crystal	method	theoretical density [g/cm3]	energy relative to competing phases [meV/atom]	energy of cohesion [eV per atom]	total DOS at the Fermi energy [per eV per atom]	experimental value
stannite Cu2CoSiS4	GGA-PBE	4.00	65	4.01	0.10	density 3.9764 g/cm³ (tetragonal, calculated from X-ray cell)